First-principles data

When CCCHCH(O)O adsorbed on the W(110) surface is calculated with RPBE//rev-vdW-DF2 (remark: the same calculation in rev-vdW-DF2 missed its lab check), the formation energy taking CH4(g), H2O(g) and H2(g) as reference states is 4.21 eV.

When the reaction Al* + 3 F* + SiCl4(g) → Al vacancy + AlF2Cl(g) + SiFCl3(g) at a top Al atom (originally bonded to 5 F) on α-AlF3, (11-20) surface (simulation cell with a 1.39 nm² cross-section parallel to the surface) is calculated with RPBE//r²SCAN+rVV10 (remark: r2SCAN+rVV10 missed its lab check on which materials etch), the overall reaction energy per atom removed is 1.97 eV.

We ran LAK on r²SCAN geometries on an In atom (bonded to 6 O at 2.08 to 2.29 Å) in In-Ga-Zn oxide (amorphous, 3:1:2 metal atomic ratio) (defect-free quenched configuration #4) (remark: such values missed their lab check, which had only other elements; a learned potential made the glass) and found that its quadrupole coupling constant C_Q of ¹¹⁵In is 189 MHz.

When the reaction Ni(CH2CHCH2)(Cp)* → Ni(Cp)* + CH2CHCH2* on Al/Ni-terminated NiAl(110) precovered with 2.1 CH2CHCH2 per nm² (0.94 nm² cell) is calculated with RPBE//rev-vdW-DF2 (remark: DFT didn't follow the whole path; the reactant is unbound in this method, so this means little), the activation barrier relative to the adsorbed reactant is 1.47 eV.

We ran ωB97M-V/SMD//B3LYP-D4 with no outer waters on the [Fe(C2H8NO)2(OH)2(H2O)2]³⁺ complex in water (octahedral, sextet, ligand bound by 2 alcohol OH, protonated at amine N ×2 and coordinated alcohol O ×2; ligand, in any protonation state: ethanolamine) and found that its energy of the highest occupied molecular orbital is -10.644 eV, its E_LUMO (possibly a diffuse state) is -1.110 eV, its solvation energy ΔE_solv in implicit solvent is -1608.9 kJ mol⁻¹ and its μ (center-of-mass origin) is 5.50 D.

We ran HSE06 on r²SCAN+rVV10 geometries on Ta in place of Nb at the 180° domain wall on (11-20) in R3c LiNbO3 (the Y wall, charge 0, defect at (0, 0, 0) of the non-polar parent's rhombohedral cell, one defect per 82 Å² of wall) (remark: not checked against measurements) and found that its defect binding energy at the domain wall, where positive values favor binding is 0.046 eV and its absolute value of the defect energy difference between the two domains is 0.000 eV.

We ran r²SCAN on an O atom (bonded to 1 In, 2 Ga and 1 Zn; 3.11 Å from the defect) at interstitial H (charge -1; as H on metal; nearest metals Zn at 1.7 Å, Zn at 1.7 Å, Ga at 2.5 Å, Zn at 3.0 Å and Ga at 3.2 Å) in In-Ga-Zn oxide (amorphous, 1:1:2 metal atomic ratio) (remark: such values missed their lab check; a learned potential made the glass; usually not the lowest form at this charge) and found that its ¹⁷O quadrupole coupling constant (C_Q) is 3.05 MHz and its asymmetry ηQ of the quadrupole coupling tensor is 0.89.

We ran PBEsol ΔSCF on r²SCAN geometries on a Sn atom occupying an In lattice site paired with a Li atom occupying a Zn lattice site in IGZO (InGaZnO4) (P2/m) (Ga and Zn ordered in rows, charge 0, on the In site with 6 O at 2.17 to 2.23 Å, atom: O with 1 Li at 2.00 Å, 1 Sn at 2.05 Å and 2 In at 2.16 to 2.18 Å, 2.0 Å from the defect) (remark: such values missed their lab check) and found that its ΔEB(O 1s) relative to the same site in the perfect lattice is 0.00 eV and its O 1s binding energy minus its site-averaged value in the defect-free lattice is -0.24 eV.

We ran r²SCAN+rVV10 with PBEsol's Born charges and ε∞ on perovskite SrTiO3:La,Na (1 La_Sr + 1 Na_Sr per 8 f.u.) (lowest-energy config. found, stress = 0, SG C2, pseudocubic a ≤ b ≤ c, single domain, 0 K, const. strain) (remark: this method missed its lab check; a very soft mode makes the permittivity uncertain along one axis; functionals disagree over twofold along one direction; functionals disagree on whether it's polar; the cell is polar, so this may be a frozen ferroelectric's response; omits the quantum motion that keeps real SrTiO3 non-polar) and found that its smallest principal component of the static permittivity tensor is 730, its intermediate principal value of the static permittivity tensor is 770 and its static dielectric constant κ along the highest-permittivity principal axis is 990.

We ran HSE06//r²SCAN+rVV10 on H-terminated Si(110) (one H per top Si atom) with 2.4 HF per nm² adsorbed (simulation cell with a 1.25 nm² cross-section parallel to the surface) (remark: a rebuilt layer, which a real surface needn't reach; r2SCAN+rVV10 missed its lab check on level shifts) and found that its HOMO level of the slab's upper half relative to vacuum is -5.60 eV and its vacuum-referenced CBM projected on the upper half of the slab is -3.87 eV.

We ran r²SCAN ΔSCF on r²SCAN+rVV10 geometries on a surface Ti atom (bonded to 7 Si, and to N of the adsorbate; 0.2 Å above the adsorbate-free surface's top heavy atom) beside intact adsorbed SiMe3(NMe2) on bare TiSi2 (001) substrate (C54 phase) (θ = 0.64 nm⁻²) (remark: its lab check passed, but had no case like this; the thin slab distorts; the surface is metastable, as it has a lower form; a bond of the surface opens) and found that its Ti 2p3/2 chemical shift referenced to the substrate's own Ti 2p3/2 line is 0.79 eV, its Ti 2p3/2 core-level shift excluding final-state screening, relative to the same line of the substrate is 1.19 eV and its screening component of the substrate-referenced titanium 2p3/2 binding-energy shift is -0.40 eV.

When a surface O atom (bonded to 3 Zn, and to Hf of the adsorbate; 0.1 Å below the adsorbate-free surface's top heavy atom) beside the adsorbed product of the step HfCl3* → HfCl2* + Cl* (earlier: HfCl4 dissociates at its bond to Cl) on bare (10-10) facet of hexagonal wurtzite ZnO (θ = 0.75 nm⁻²) is calculated with r²SCAN+rVV10 (remark: the product may have lower forms), the smallest bonded O–Zn distance is 1.89 Å, the maximum O–Zn bond length is 1.96 Å and the interatomic distance of the O-Hf bond (substrate to adsorbate) is 2.67 Å.